Simulation summary

compound; space group; system; method; remark; result; lab value
BiLi6RbO6; R-3m, rhombohedral; lattice parameters set to KLi6BiO6 values; mBJ; -; conduction-band effective mass 0.64 m0; -
Al3Ga2Sb5; Cm, monoclinic; under biaxial strain of -1.5% in the (001) plane; DFT-PBE; -; "lattice parameter a 14.38 Å; b lattice parameter 4.342 Å; c 10.80 Å; volumetric mass density 4.653 g/cc; mean nearest-neighbour distance 2.671 Å; shortest Sb nearest-neighbour distance 2.666 Å"; -
TiNb2HfO8; Cmm2, orthorhombic; -; LAK; doubtful: it includes the strain energy of another functional's geometry; E_form -3.13 eV per atom; -
Ti2W; I4/mmm, tetragonal; under biaxial strain of -0.75% in the (001) plane; DFT-PBEsol; -; out-of-plane strain normal to (001) 0.926 %; -
Ta3Nb3Ga4; Amm2; -; DFT-r2SCAN; -; mean atomic volume 16.6 Å³ per atom; -
MgK2C2O6; R-3m, rhombohedral; -; LDA+U; -; theoretical E_gap 3.93 eV; -
Ge3S2Se; P-3m1; -; DFT-PBE; -; E_form -0.28 eV per atom; -
ZnCd2; I4/mcm; -; PET-OMAD-S (machine-learned potential); -; C44 5.62 GPa; -
Nb2TaN3; P-6m2, hexagonal; biaxially strained by +3% in the (0001) plane, cell otherwise fixed; DFT-PBEsol; -; "electronic density of states near the Fermi level (within about 0.2 eV) 0.118 states/eV per atom; ΔE vs. the undeformed cell 46.44 meV per atom; average in-plane normal stress (+ tensile, − compressive) 22.00 GPa"; -
CuCdF4; P4/mmm, tetragonal; -; DFT (LDA); not the ground state; largest local spin magnetic moment μ_spin 0.629 Bohr magnetons; -
Cd2Sn2Se3Te; P4/mmm, tetragonal; -; DFT-r2SCAN; -; "volumetric mass density 6.513 g/cc; mean nearest-neighbour distance 2.963 Å; lattice parameter a 5.926 Å; c 6.003 Å; average distance from the Cd site to its 6 nearest neighbors 2.976 Å"; -
AlYN2; P4/mmm, tetragonal; -; PW91; -; bulk modulus K 176 GPa; -
Pt4MoZrSi6; Pm, monoclinic; uniaxial strain ε = -0.75% along [001]; DFT-PBEsol; -; "electronic density of states near the Fermi level (within about 0.4 eV) 0.282 states/eV per atom; ΔE vs. the undeformed cell 0.569 meV per atom; uniaxial stress (tension positive) -1.609 GPa"; -
Al2GaInSb4; Pm, monoclinic; uniaxial strain ε = -0.5% along [001]; DFT-PBEsol; -; mean atomic volume 30.3 Å³ per atom; -
H2InFeO4; Pm, monoclinic; -; DFT-HSE06; -; total magnetic moment per atom 0.00 μB per atom; -
Si6Ge5C; Cm, monoclinic; [001]–[010] shear strain: +3.6%; SevenNet-0 (machine-learned potential); -; "ΔE vs. the undeformed cell 2.318 meV per atom; τ 1.059 GPa"; -
WNbS4; Cm, monoclinic; under biaxial strain of -1.2% in the (100) plane; PBE+D3(BJ); -; "electronic density of states near the Fermi level (within about 0.2 eV) 0.466 states/eV per atom; ΔE vs. the undeformed cell 4.672 meV per atom; average in-plane normal stress (+ tensile, − compressive) -3.306 GPa"; -
W3MoO12; P4/mmm; +2.4% biaxial strain in the (110) plane; DFT-PBEsol; -; theoretical E_gap 0.15 eV; -
PbScPCl2; P-6m2, hexagonal; -; HSEsol; -; theoretical E_gap 1.62 eV; -
PtCoSi4; R-3m, rhombohedral; -; PET-OMat-S (machine-learned potential); -; wavenumber of the lowest-lying optical phonon at the Brillouin zone centre (negative if imaginary) 32.84 1/cm; -
4H-zinc(II) sulfide; P6_3mc, hexagonal; initialized in form 1 of P63mc; DFT-PBEsol; doubtful: it includes the strain energy of another functional's geometry; E_form -0.81 eV per atom; ZnS (phase not stated): formation enthalpy = -205.3 kJ/mol (298 K)
cubic indium monoarsenide; F-43m, cubic; biaxially strained by +2.4% in the (111) plane, cell otherwise fixed; GFN1-xTB (tight binding); -; "ΔE vs. the undeformed cell 11.24 meV per atom; average in-plane normal stress (+ tensile, − compressive) 2.529 GPa"; -
barium ferroniobate; P4/mmm, tetragonal; biaxially strained by +3% in the (001) plane, cell otherwise fixed; DFT-PBE; -; "electronic density of states near the Fermi level (within about 0.2 eV) 0.227 states/eV per atom; spin polarisation near the Fermi level -57.48 %; largest local spin magnetic moment μ_spin 3.652 Bohr magnetons; ΔE vs. the undeformed cell 24.57 meV per atom; average in-plane normal stress (+ tensile, − compressive) 9.120 GPa"; -
β-bismuth(I) iodide; -; uniaxial strain ε = +0.75% along [100]; PBE+D3(BJ); -; "ΔE vs. the undeformed cell 0.096 meV per atom; uniaxial stress (tension positive) 0.102 GPa"; -
HgSbSe2; R-3m, rhombohedral; -; SevenNet-0 (machine-learned potential); -; bulk modulus K 50 GPa; -
SnIn2NiO6; P-6m2, hexagonal; under biaxial strain of +3.6% in the (0001) plane; LAK; -; electronic density of states near the Fermi level (within about 0.2 eV) 0.139 states/eV per atom; -
Zr2SrBaO6; Amm2, orthorhombic; biaxially strained by +4.5% in the (001) plane, cell otherwise fixed; DFT-PBEsol; -; "ΔE vs. the undeformed cell 60.60 meV per atom; average in-plane normal stress (+ tensile, − compressive) 13.75 GPa"; -
anatase titanium(IV) oxide; -; biaxially strained by -3% in the (110) plane, cell otherwise fixed; LDA (VWN); -; conduction-band effective mass 0.51 m0; unstrained TiO2 (anatase, I41/amd): electron mass = 1 m_e (single crystal)
Zn4MgO5; I-4m2, tetragonal; at 7.5 gigapascals; SCAN; -; conduction-band effective mass 0.24 m0; -
NbTiO4; P-4m2, tetragonal; -; SCAN; -; "electronic density of states near the Fermi level (within about 0.2 eV) 0.542 states/eV per atom; spin polarisation near the Fermi level 98.27 %; largest local spin magnetic moment μ_spin 0.530 Bohr magnetons"; -
AlCr4GeC2; P-6m2, hexagonal; -; PET-OMat-S (machine-learned potential); -; mean atomic volume 11.2 Å³ per atom; -
TaTiScO6; P4_2nm, tetragonal; -; MACE-MPA-0+D3(BJ) (machine-learned potential); without LO-TO splitting; top zone-centre optical mode 828 1/cm; -